DFT results

compound & symmetry & system & functional & remark & result & expt. \\
\hline
CaSnO3 & Pm-3m & on the lattice of CaTiO3 & DFT (r2SCAN) & - & mean distance to the nearest neighbour 2.086 Å; mean distance from the Sn site to its 6 nearest neighbours 1.926 Å & - \\
TaNbN2 & P-6m2 & +4.5% uniaxial strain along [11-20] & TPSS & - & density of states within about 0.2 eV of the Fermi level 0.069 states/eV per atom & - \\
In$_{3}$P$_{2}$As & P3m1 & - & GW (G0W0@PBE) & - & theoretical band gap 0.7 eV & - \\
Ge$_{2}$Y$_{2}$Te$_{5}$ & P$\bar{3}$m1 & -1.5% [1$\bar{1}$00] uniaxial strain & DFT (LDA) & - & mean electron mass 0.60 electron masses & - \\
1T-hafnium disulphide & P$\bar{3}$m1 & -2% [1$\bar{1}$00] uniaxial strain & PBE+D3(BJ) & - & static permittivity 31 & unstrained HfS2 (CdI2 type, P-3m1): static permittivity = 23.1 (in the basal plane, 298 K, infrared reflectance) \\
FeCoPtNi & Pmmm & +2% isotropic strain within the (001) plane & DFT (PBEsol) & - & lattice constant a 3.663 Å; lattice constant b 3.687 Å; lattice constant c 3.621 Å; density 12.51 g/cm³; mean distance to the nearest neighbour 2.575 Å; shortest distance from Fe to its first shell of neighbours 2.575 Å & - \\
BaTaPO$_{2}$ & P4/mmm & - & DFT (r2SCAN) & - & bulk modulus 144 GPa & - \\
In$_{2}$Ga$_{4}$As$_{5}$Sb & P3m1 & uniaxial strain ∥ [11$\bar{2}$0]: +2%, transverse dimensions constant & hybrid DFT (HSE06) & doubtful: the step to a band edge, which was taken from another method's bands, may not hold here & theoretical band gap 0.0 eV & - \\
molybdenum(VI) oxide (MoO$_{3}$) & Cmcm & -2.4% isotropic strain within the (010) plane & rev-vdW-DF2 & - & strain normal to the (010) plane 4.354 % & - \\
ordered MnSe$_{0.5}$Te$_{0.5}$ & P2/m & -1.5% [001] uniaxial strain & PET-OMat-S (machine-learned potential) & - & volume 22 Å³ per atom & - \\
Cu$_{2}$InGaSe$_{4}$ & I$\bar{4}$ & -1.5% isotropic strain within the (100) plane & CHGNet 0.3.0 (machine-learned potential) & - & energy relative to the unstrained cell 0.938 meV/atom; mean in-plane stress, positive in tension -0.426 GPa & - \\
Nb$_{2}$CN & P3m1 & -1.5% isotropic strain within the (0001) plane & DFT (PBEsol) & - & density of states within about 0.2 eV of the Fermi level 0.629 states/eV per atom; mean in-plane stress, positive in tension -1.902 GPa & - \\
ordered Hf$_{0.25}$Zr$_{0.75}$O$_{2}$ & Pmm2 & - & PW91 & - & theoretical band gap 4.2 eV & - \\
SbNiS3 & C2/m & at 4.5 GPa & rVV10 & - & volume 19 Å³ per atom & - \\
SnPbZrNbO$_{6}$ & Imm2 & +3% [100] uniaxial strain & DFT (r2SCAN) & - & longest distance from Sn to its first shell of neighbours 2.383 Å; mean transverse strain -1.180 % & - \\
titanium aluminide (TiAl) & P$\bar{6}$m2 & -0.8% isotropic strain within the (11$\bar{2}$0) plane & DFT (PBE) & - & strain normal to the (11-20) plane 1.228 % & - \\
Ti$_{4}$VC$_{5}$ & R$\bar{3}$m & - & DFT (PBE) & - & density 5.065 g/cm³; mean distance to the nearest neighbour 2.141 Å; lattice constant a 3.038 Å; lattice constant c 37.23 Å; mean distance from the V site to its 6 nearest neighbours 2.109 Å & - \\
Na3RbF4 & Cmmm & Imma order with 42% unlike pairs & DFT (LDA) & doubtful: it includes the strain energy of another functional's geometry & energy of formation -2.8 eV per atom & - \\
Sn3Si5 & P3m1 & - & DFT (PBE) & - & energy of formation 0.2 eV per atom & - \\
MgZnSi2O6 & Cm & +2% uniaxial strain along [010] & DFT (PBEsol) & - & energy relative to the unstrained cell 3.599 meV/atom; uniaxial stress, positive in tension 5.765 GPa & - \\
Ga$_{2}$AlAs$_{2}$Sb & P3m1 & - & DFT (r2SCAN) & doubtful: the gap is so narrow that the bands may be inverted & hole mass (harmonic mean over directions) 0.113 m_e & - \\
ordered MoS$_{0.5}$Se$_{1.5}$ & P3m1 & +0.75% isotropic strain within the (0001) plane & GW (G0W0@PBE) & - & theoretical smallest direct gap 1.586 eV & - \\
TlAlH$_{4}$ & I4/mcm & +4.5% (001) biaxial strain, out-of-plane dimension fixed & DFT (LDA) & doubtful: the gap is so narrow that the bands may be crossed or inverted & theoretical band gap 0.0 eV & - \\
CdHgSeTe & P3m1 & - & DFT (PBE) & doubtful & elastic constant C44 10.94 GPa; Poisson's ratio (Hill average) 0.357; longitudinal speed of sound in a polycrystal 2.907 km/s; transverse speed of sound in a polycrystal 1.371 km/s; elastic Debye temperature 142.7 K & - \\